{"compound": "SF4 adsorbed on hydroxylated anatase TiO2(001), with 4.7 terminal OH per nm²", "system": "coverage 0.78 per nm², intact", "method": "rev-vdW-DF2//r2SCAN+rVV10", "remark": "not checked against measurements; the real surface's reconstruction is left out; at best metastable, as a reacted form is lower in r2SCAN+rVV10", "adsorbate binding energy Eb (more negative = stronger binding) [eV]": -0.53}
{"compound": "HBr adsorbed on bare β-Si3N4(0001)", "system": "coverage 0.67 per nm², intact", "method": "ωB97M-V//r2SCAN+rVV10", "remark": "not checked against measurements; the surface is metastable, as it has a lower form; at best metastable, as a reacted form is lower in r2SCAN+rVV10", "adsorbate binding energy Eb (more negative = stronger binding) [eV]": -0.83}